Compound; Space group; Functional; Remark; Ratio of bulk to shear moduli (K/G); Longitudinal wave velocity [km s⁻¹]; Transverse speed of sound [km s⁻¹]; Debye velocity [km s⁻¹]; θ_D [K]; Minimum phonon thermal conductivity [W/m-K]
orthorhombic Mg5TiAu6; No. 71; r2SCAN meta-GGA; metallic, and in good metals electrons carry most of the heat; 2.56; 3.71; 1.88; 2.11; 242; 0.62
monoclinic BaCa3Au2; No. 12; r2SCAN meta-GGA; metallic, and in good metals electrons carry most of the heat; 2.32; 2.61; 1.37; 1.53; 141; 0.28
tetragonal PdPt3Zn4; No. 139; r2SCAN meta-GGA; metallic, and in good metals electrons carry most of the heat; 2.67; 4.48; 2.24; 2.51; 309; 0.85
cubic CrF3 (chromium(III) fluoride); No. 227; r²SCAN+U; -; 1.46; 6.61; 3.96; 4.38; 512; 1.2
Ba2Pd4InGa3; P-4m2; r2SCAN meta-GGA; metallic, and in good metals electrons carry most of the heat; 4.21; 3.53; 1.50; 1.70; 180; 0.46
orthorhombic V12GaSi3; No. 47; r2SCAN meta-GGA; metallic, and in good metals electrons carry most of the heat; 2.48; 7.06; 3.62; 4.05; 514; 1.4
hexagonal SrZrSi3O9; No. 188; r2SCAN meta-GGA; -; 2.16; 7.15; 3.82; 4.27; 531; 1.4
orthorhombic BaGa2O4 (barium gallate); No. 36; r2SCAN meta-GGA; -; 2.14; 4.95; 2.66; 2.97; 356; 0.93
orthorhombic VCrB2; No. 38; r2SCAN meta-GGA; metallic, and in good metals electrons carry most of the heat; 1.28; 10.1; 6.27; 6.92; 1006; 3.0
trigonal Li2NbF6; No. 162; r2SCAN meta-GGA; -; 2.03; 5.30; 2.89; 3.23; 435; 1.3
BaNiGa; P213; r2SCAN meta-GGA; metallic, and in good metals electrons carry most of the heat; 3.98; 3.34; 1.45; 1.63; 167; 0.41
trigonal Ti10Ge7; No. 162; r2SCAN meta-GGA; metallic, and in good metals electrons carry most of the heat; 1.57; 6.52; 3.82; 4.24; 501; 1.2
YPd4Ga6; P-6m2; r2SCAN meta-GGA; metallic, and in good metals electrons carry most of the heat; 4.78; 4.34; 1.76; 1.99; 232; 0.67
Ca5CuGa4; P4/mmm; r2SCAN meta-GGA; metallic, and in good metals electrons carry most of the heat; 1.54; 4.56; 2.69; 2.98; 308; 0.67
orthorhombic Y5Sc; No. 38; r2SCAN meta-GGA; metallic, and in good metals electrons carry most of the heat; 1.50; 4.38; 2.60; 2.88; 269; 0.53
monoclinic Zr3ZnAl3; No. 12; r2SCAN meta-GGA; metallic, and in good metals electrons carry most of the heat; 1.81; 6.07; 3.43; 3.81; 427; 1.0